First-principles data

Compound, Symmetry, System, Functional, out-of-plane displacement of outer fluorine atoms (positive away from the slab centre) [angstrom]
C14H16Ag2F6N6O8S2 (20-1) surface, No. 12, "top layer F, then C, 2 F, 2 O, S, 2 H, OH, O, H, 2 H, CH2 and 3 C", r²SCAN+rVV10, -0.29